DFT results

At the Boltzmann equation in r²SCAN+rVV10 level, ScInS3 in Cmc2_1 shows a relative coherence contribution to the lattice thermal conductivity at 300 K (BTE, r2SCAN) of 2.24 %, a κL anisotropy (max/min) at 300 K from the r²SCAN phonon BTE of 5.97, a vdW-corrected r2SCAN phonon thermal conductivity κph in the direction of poorest heat conduction at 300 K of 1.39 W/mK, a mode-averaged phonon linewidth normalized by frequency at 300 K in r2SCAN with van der Waals corrections of 1.8 % and a mean κ_lat at T = 300 K obtained by solving the phonon Boltzmann equation with r2SCAN force constants of 5.23 W/mK.

At the r²SCAN, from the Fermi surface level, MoRu2 in Cmcm shows a mean free-carrier plasma frequency ωpl of 5.64 eV.

According to derived from AMSET without the carriers' screening of phonons (r²SCAN's bands fitted to HSE06's, with spin-orbit coupling), and from the phonons' Boltzmann equation (r²SCAN), copper vanadium telluride in P-43m has a peak p-type ZT at 600 K with the lattice thermal conductivity scaled from 300 K of 0.55.

At the DFT-r2SCAN level, rock-salt PaAs shows a calculated density of 10.53 g/cc, an energy of cohesion of 5.77 eV atom⁻¹ and a density of states at the Fermi level of 0.81 per eV per atom.

At the DFT-PBEsol level, Ni3Be2Si in P-3m1 shows a formation energy of -0.6 eV atom⁻¹.

At the r²SCANh level, pyrochlore indium germanate shows a net spin moment of 0.0 μB per atom.

According to r²SCAN+U, CuMn2O6 in P-31m has a bulk modulus K of 165 GPa.

At the r²SCAN, harmonic level, Y3AlO6 in Cmc2_1 shows a phonon cutoff frequency from r2SCAN of 800 cm⁻¹, a lowest wavenumber of the cell-doubling phonons calculated with r2SCAN (negative if imaginary) of 75 cm⁻¹, a ratio of upper to lower edge energy of the lowest-energy phonon gap with the r2SCAN meta-GGA (taken as 1 if gapless) of 1.03 and a r2SCAN harmonic volumetric specific heat at 298 K of 2.412 MJ/(m³·K).

At the DFT-r2SCAN level, the (3 0 -1) face of Pd4Cu3 in C2/m (remark: perhaps lowered by a distortion) shows a specific surface energy of 1.6 J/m^2.

At the DFT-r2SCAN level, BiNiIO6 in P-31c shows a formation energy of -0.8 eV atom⁻¹.

According to a thermal average over PBEsol's bands (fitted to HSE06's), Ca4ZnO5 in I4 has a conduction-band conductivity mass m*σ based on HSE06 band energies of 0.434 m₀.

According to anisotropic Eliashberg theory in r²SCAN, YHf2N3 in P-3m1 has a Tc (anisotropic Eliashberg, r2SCAN) of 4.6 K.

According to DFT-PBEsol, ZnAlSbTe in Pca2_1 has a net spin moment of 0.0 μB per atom.

At the DFT-r2SCAN level, cubic antiperovskite K3OI shows a modulus of rigidity (G) of 15 GPa and an elastic modulus of 36 GPa.

At the r²SCAN+rVV10 level, the (1 0 0) face of BiRhTe in P2_13 shows an ionization potential (IP) of 4.7 eV.

At the isotropic Eliashberg theory in r²SCAN level, NbMoC in Fdd2 shows a superconducting Tc within the isotropic approximation to Eliashberg theory of 1.4 K.

At the DFT-r2SCAN level, Co2HfAl in Fm-3m shows an atomic volume of 14 Å³/atom.

According to DFT-r2SCAN, the (1 1 0) face of AgCu2SbS4 in Pmn2_1 has an ionization potential (IP) of 5.1 eV.

According to Boltzmann equation in r²SCAN+U, CaMnTi2O6 in P4_2mc has a κC/(κP + κC) at T = 300 K (r2SCAN+U phonon BTE) of 33.65 % and an average frequency-normalised phonon broadening at 300 K from r2SCAN+U Boltzmann transport calculations of 3.26 %.

At the at 1064 nm, r²SCAN carried to HSE06's gap by Miller's rule level, Hf3GeO8 in I-42m shows a d_max at 1064 nm for E(2ω) ∥ E(ω) of 2.28 pm/V, a powder SHG coefficient at 1064 nm of 1.67 pm/V and a phase-matched figure of merit d_eff²/n³ at 1064 nm of 0.25 pm²/V².

According to r²SCAN+rVV10, palladium sulfite in P2_1/m has a highest directional κL at 300 K (r2SCAN+vdW) of 10.6 W/mK.

At the r²SCAN+rVV10 level, BaSn3O4 in P-62c shows a modulus of rigidity (G) of 25 GPa and an elastic modulus of 64 GPa.

At the DFT-r2SCAN level, Nb9O21(AsO4) in C2 shows a high-frequency dielectric constant ε∞ (r2SCAN) of 5.01.

According to r²SCAN+U, CuP3O9 in P2_12_12_1 has an atomic volume of 12 Å³/atom.

At the DFT-r2SCAN level, the (10-10) face of Lu2CoAl3 in P6_3/mmc shows a WF of 3.4 eV.

At the DFT-r2SCAN level, Ta4Ga2C in Pbam shows an atomic volume of 16 Å³/atom.

According to r²SCAN+U, Mn2FeWO6 in P1 has a modulus of rigidity (G) of 53 GPa and an elastic modulus of 142 GPa.

At the DFT-HSE06 level, Hg2Nb2O7 in Fd-3m (remark: without LO-TO splitting) shows a maximum zone-center phonon frequency (no LO-TO splitting) of 892 cm⁻¹.

At the DFT-r2SCAN level, the (1 0 2) face of PrHg6 in P4/mmm shows a specific surface energy of 0.6 J/m^2.

At the r²SCAN, from the optical spectrum level, PdZn3 in I4/mmm shows a plasma frequency of the Drude term of 7.18 eV.

According to DFT-r2SCAN, Mg2PtO4 in Imma has an atomic volume of 11 Å³/atom.

According to DFT-r2SCAN, BaCa2Y6O12 in P-6 has a high-frequency dielectric constant ε∞ (r2SCAN) of 3.92.